DFT results

With DFT (PBEsol), we obtain for PbCl2-type calcium difluoride (-3% [010] uniaxial strain, lateral dimensions fixed) an electron effective mass of 0.75 m_e.
Calculations on monoclinic ZrO2 (P21/c) (+0.75% uniaxial strain along [010]) with DFT (PBEsol) yield an electron effective mass of 1.31 m_e.
With GLLB-SC, we obtain for HfTiSi<sub>2</sub>O<sub>8</sub> (Pmmm) (biaxial ε<sub>∥</sub> = -3%, (010) plane) an electron effective mass of 0.91 m_e.
With PBE+D3(BJ), we obtain for In<sub>3</sub>Ga<sub>4</sub>AlSe<sub>8</sub> (P3m1) (+2% [1-100] uniaxial strain, lateral dimensions fixed) an electron effective mass of 0.09 m_e.
With DFT-LDA, we obtain for cubic perovskite PbSnO3 (Pm-3m) an electron effective mass of 0.24 m_e.
With DFT (PBE), we obtain for AlInGa2O6 (Cm, monoclinic) an electron effective mass of 0.24 m_e.
With DFT (PBEsol), we obtain for Mg<sub>2</sub>STe (P4/mmm) (at a pressure of 2 GPa) an electron effective mass of 0.26 m_e.
In experiments on CuBr (cubic (Td), F-43m), the electron mass is 0.25 m_e (single crystal). Calculations on NaCl-type cuprous bromide with r2SCAN meta-GGA yield an electron effective mass of 0.33 m_e.